{"compound": "SnZn2GeN4", "space_group": "Pmn21, no. 31", "method": "r²SCANh", "formation energy from the elements [eV/atom]": -0.21}
{"compound": "TiP-type HfAs", "space_group": "P63/mmc", "method": "the Boltzmann equation for a metal (r²SCAN, scaled by Ziman's formula, with PBEsol's spin-orbit correction)", "resistivity due to phonon scattering at 77 K, calculated with Ziman's formula [μΩ cm]": 8.42}
{"compound": "BiErO3", "space_group": "R3c, no. 161", "method": "hybrid DFT (HSE06)", "remark": "4f levels left out", "calculated minimum direct band gap [eV]": 4.49}
{"compound": "CaZnAl3", "space_group": "I4mm", "system": "(100) surface", "method": "DFT (r2SCAN)", "surface energy per unit area [J m-2]": 1.06}